DFT results

Within PBEsol on HSE06 geometries, P on Ge's site next to interstitial O in zinc-blende SiGe [F-43m] (an ordered alloy, charge 0, spin 1/2, about Cs symmetry, nucleus: Si with 4 Ge at 2.40 to 2.41 Å, 5.99 Å from the atom with the most spin, mean of 2 alike) (remark: this charge is never the stable one; probably depends on the cell's size; sensitive to the k-mesh) is found to have a net spin on the atom (in its Voronoi cell) of 0.013 electrons.

Mg on Si's site next to P on Si's site in 4H-SiC [P63mc] (4H polytype, charge 0, spin 1/2, on the quasi-cubic site of Si and the quasi-cubic site of Si, about C1 symmetry, nucleus: C with 4 Si at 1.88 to 1.90 Å, 2.88 Å from the atom with the most spin) was studied in r2SCAN on HSE06 geometries, where its net spin on the atom (in its Voronoi cell) equals 0.057 electrons.

Within hybrid DFT (HSE06), substitutional Sr on the Hf site in ferroelectric orthorhombic hafnium(IV) oxide (charge -1, spin 1/2, about C1 symmetry, nucleus: Hf with 7 O at 2.02 to 2.27 Å, 4.0 Å from the atom with the most spin) (remark: this charge is never the stable one; the electron may be partly the host's own) is found to have a net spin on the atom (in its Voronoi cell) of 0.009 electrons, a net p spin on the atom (in its PAW sphere) of 0.002 electrons and a net d spin on the atom (in its PAW sphere) of 0.004 electrons.

Substitutional Hf on the Y site in C-type yttrium sesquioxide (charge 0, spin 1/2, on the Y site with 6 O at a mean 2.28 Å, about C1 symmetry, nucleus: O with 4 Y at 2.21 to 2.29 Å, 4.47 Å from the atom with the most spin) was studied in r2SCAN on HSE06 geometries, where its net spin on the atom (in its Voronoi cell) equals 0.065 electrons.

Within r2SCAN on HSE06 geometries, substitutional Pd on the Ga site in GaAs (gallium monoarsenide) (charge -1, spin 1, about C3v symmetry, nucleus: Ga with 4 As at 2.42 to 2.46 Å, 4.09 Å from the atom with the most spin, mean of 3 alike) (remark: the ground state is unsure; sensitive to the k-mesh) is found to have a net spin on the atom (in its Voronoi cell) of 0.004 electrons.

Substitutional La on the Zr site neighboring an O-site vacancy in monoclinic zirconium(IV) oxide (charge -2, spin 1/2, on the O site with 3 Zr at a mean 2.09 Å, about C1 symmetry, nucleus: La with 7 O at 2.26 to 3.16 Å, part of the defect, 3.57 Å from the atom with the most spin) was studied in PBEsol on HSE06 geometries, where its net spin on the atom (in its Voronoi cell) equals 0.033 electrons.

Within DD-PBE0 on HSE06 geometries, substitutional Mg on the Ga site neighboring a P-site vacancy in GaP (gallium monophosphide) (charge -3, spin 1/2, about Cs symmetry, nucleus: P with 3 Ga at 2.33 to 2.34 Å and 1 Mg at 2.59 Å, 4.28 Å from the atom with the most spin, mean of 2 alike) is found to have a net spin on the atom (in its Voronoi cell) of 0.009 electrons.

Substitutional Pd on the Ti site in tetragonal strontium titanium trioxide [#140] (charge -1, spin 1/2, about C1 symmetry, nucleus: Sr with 12 O at 2.56 to 2.90 Å, 3.39 Å from the atom with the most spin) was studied in PBEsol on HSE06 geometries (remark: some of the distortion may be the host's own), where its net spin on the atom (in its Voronoi cell) equals -0.001 electrons.

Within r2SCAN on HSE06 geometries, In on Ga's site next to Mn on Ga's site in wurtzite GaN [P63mc] (charge +1, spin 3/2, about C1 symmetry, nucleus: Mn with 4 N at 1.86 to 1.93 Å, part of the defect and with the most spin) is found to have a net spin on the atom (in its Voronoi cell) of 2.892 electrons.

The Bi–vacancy pair (E center) in Ge (germanium) (at the measured lattice, charge 0, spin 1/2, about Cs symmetry, nucleus: Ge with 4 Ge at 2.45 to 2.48 Å, 2.48 Å from the atom with the most spin, mean of 2 alike) was studied in r2SCAN on HSE06 geometries (remark: probably depends on the cell's size; sensitive to the k-mesh), where its net spin on the atom (in its Voronoi cell) equals 0.041 electrons.

Within r2SCAN on HSE06 geometries, substitutional As on the Si site neighboring substitutional Hf on the Si site in quartz (silicon(IV) oxide) [#154] (charge 0, spin 1/2, about C1 symmetry, nucleus: Si with 4 O at 1.61 to 1.62 Å, 3.11 Å from the atom with the most spin) (remark: this charge is never the stable one) is found to have a net spin on the atom (in its Voronoi cell) of 0.009 electrons.

B at a substitutional site neighboring Sn at a substitutional site in diamond (carbon) (charge 0, spin 1/2, about C3v symmetry, nucleus: Sn with 6 C at 1.89 to 2.56 Å and 1 B at 1.94 Å, part of the defect, 1.94 Å from the atom with the most spin) was studied in DD-PBE0 on HSE06 geometries, where its net spin on the atom (in its Voronoi cell) equals 0.156 electrons.

Substitutional N on the O site neighboring substitutional N on the O site in ordered Hf0.5Zr0.5O2 [#7] (polar orthorhombic phase, Hf and Zr in alternate (001) planes, charge -1, spin 1/2, on the O site with 2 Hf and 1 Zr at a mean 2.11 Å and the O site with 2 Hf and 2 Zr at a mean 2.19 Å, about C1 symmetry, nucleus: O with 2 Zr at 2.02 to 2.22 Å and 1 Hf at 2.11 Å, 2.86 Å from the atom with the most spin) was studied in r2SCAN on HSE06 geometries (remark: this charge is never the stable one), where its net spin on the atom (in its Voronoi cell) equals 0.022 electrons.

S at a substitutional site neighboring Zn at a substitutional site in Si (elemental silicon) (charge +1, spin 1/2, about Cs symmetry, nucleus: Si with 3 Si at 2.32 to 2.36 Å and 1 Zn at 2.41 Å, with the most spin, mean of 2 alike) was studied in DD-PBE0 on HSE06 geometries (remark: probably depends on the cell's size), where its net spin on the atom (in its Voronoi cell) equals 0.121 electrons.

Within PBEsol on HSE06 geometries, Si on Hf's site next to Y on Hf's site in HfSiO4 [I41/amd] (charge 0, spin 1/2, about Cs symmetry, nucleus: Y with 8 O at 2.20 to 2.50 Å, part of the defect, 2.5 Å from the atom with the most spin) (remark: a lower, rearranged state exists) is found to have a net spin on the atom (in its Voronoi cell) of -0.004 electrons.

Within r2SCAN on HSE06 geometries, substitutional Be on the Ga site neighboring substitutional Hf on the Ga site in beta-gallium sesquioxide [#12] (charge +1, spin 1/2, on the Ga site with 4 O at a mean 1.84 Å and the Ga site with 6 O at a mean 2.00 Å, about C1 symmetry, nucleus: Hf with 6 O at 2.02 to 2.13 Å, part of the defect, 4.68 Å from the atom with the most spin) is found to have a net spin on the atom (in its Voronoi cell) of 0.000 electrons.

Al on La's site next to a vacancy of O in hexagonal La2O3 [P-3m1] (charge -2, spin 1, on the O site with 4 La at a mean 2.39 Å, about C1 symmetry, nucleus: La with 7 O at 2.32 to 2.78 Å, 3.84 Å from the atom with the most spin) was studied in r2SCAN on HSE06 geometries (remark: the ground state is unsure; probably depends on the cell's size), where its net spin on the atom (in its Voronoi cell) equals 0.013 electrons.

Substitutional Mn on the Si site in sinoite (disilicon dinitride oxide) (charge -1, spin 2, about C1 symmetry, nucleus: Si with 1 O at 1.63 Å and 3 N at 1.68 to 1.73 Å, 2.96 Å from the atom with the most spin) was studied in DD-PBE0 on HSE06 geometries, where its net spin on the atom (in its Voronoi cell) equals 0.009 electrons.

Substitutional Nb on the Sn site neighboring a Sn-site vacancy in rutile tin(IV) oxide (charge -2, spin 1/2, about C1 symmetry, nucleus: Sn with 6 O at 2.04 to 2.08 Å, 3.98 Å from the atom with the most spin) was studied in PBEsol on HSE06 geometries, where its net spin on the atom (in its Voronoi cell) equals -0.001 electrons.

Within hybrid DFT (HSE06), In on P's site in zinc-blende InP [F-43m] (charge 0, spin 1, about C3v symmetry, nucleus: P with 4 In at 2.53 to 2.56 Å, 4.34 Å from the atom with the most spin, mean of 3 alike) is found to have a net spin on the atom (in its Voronoi cell) of 0.029 electrons, a net s spin on the atom (in its PAW sphere) of 0.001 electrons, a net p spin on the atom (in its PAW sphere) of 0.014 electrons and a net d spin on the atom (in its PAW sphere) of 0.001 electrons.